With hybrid DFT (HSE06), we obtain for Pb substituting for Cr (14-fold site) in Cr (space group Pm-3n) (1 in 32) (remark: doubtful: it includes the strain energy of another functional's geometry) a substitution energy of 3.57 eV.
With DFT (r2SCAN), we obtain for a neutral vacant P site (VP) (site 3 of 3) in Al₂B₂P₃Sb (space group R3m) (32-atom simulation cell) a net spin moment of the cell of 1.001 μB and a largest spin moment on one atom of 0.332 μB.
With DFT-PBEsol, we obtain for the (110) facet of Ni₅Si₂ (space group Cccm) (10.0 Å thick film) a density of states within about 0.2 eV of the Fermi level of 0.708 states/eV per atom.
With r2SCAN+D3(BJ), we obtain for a sheet of SiSe2 (space group P-4m2) (1 layer) a cleavage energy of 0.28 J/m2.